## VTe2, sheet
r²SCAN results
spin polarisation of the electronic states near the Fermi level: 64.32 %

## Heusler TiCo2Sn (Fm-3m), at 4.5 GPa
GGA-PBE results
remark: doubtful: the average over energy may be far from the value at the Fermi level itself, and can even change the other way
spin polarisation of the electronic states near the Fermi level: 69.00 %

## Co1 Ru5 (P-6m2, no. 187)
GGA-PBEsol results
spin polarisation of the electronic states near the Fermi level: -2.20 %

## Co3 Te4 (Fd-3m, no. 227)
GGA-PBE results
remark: doubtful
spin polarisation of the electronic states near the Fermi level: -11.84 %
largest single-site spin moment (m_max): 0.343 μ_B